Formula & Space group & System & Method & Remark & Result \\
\hline
rhombohedral ordered Ba0.5Sr0.5TiO3 & R3m & substitutional Bi impurity at the Ti site (site 2 of 2), x_Bi = 12.5% & DFT-PBEsol & doubtful & net magnetic moment of the simulation cell (spin only) 0.406 μB; highest spin magnetic moment among all atomic sites 0.083 μB \\
trigonal SnSSe & P3m1 & neutral interstitial H, 36 atoms per supercell, pure elements as reference & PBE+D3(BJ) & - & energy of formation 0.6 eV \\
rhombohedral Zn3Al2S6 & R3 & substitutional N impurity at the S site (site 3 of 4), site fraction 1/18 & DFT-PBEsol & - & computed electronic gap between occupied and empty levels 0.841 eV \\
lautite (CuAsS) & Pnma & (001) surface, 8.2 Å film & DFT-PBEsol & - & average DOS within approximately ±0.2 eV of the Fermi level 0.529 states/eV per atom \\
orthorhombic Ta3WMo2 & Amm2 & neutral Ta monovacancy (next to 2 Mo, 4 Ta and 2 W), supercell of 36 atoms & DFT-r2SCAN & - & average DOS within approximately ±0.4 eV of the Fermi level 0.717 states/eV per atom \\
InBi & - & (100) film, about 10 Å thick, with Sb for the outermost Bi & LDA (VWN) & - & average DOS within approximately ±0.2 eV of the Fermi level 0.359 states/eV per atom \\
monoclinic ordered BiSbSe0.5Te2.5 & C2/m & ultrathin sheet, 1 layer thick & rev-vdW-DF2 & - & ionization energy 5.4 eV \\
hexagonal Fe6As2P & P-6 & - & DFT-PBE & - & density ρ 7.851 g/cm³; nearest-neighbor distance averaged over all atoms 2.300 Å; cell parameter a 5.968 Å; unit-cell parameter c 3.537 Å; avg. distance from P to its 9 NNs 2.349 Å; avg. distance from As to its 9 NNs 2.452 Å \\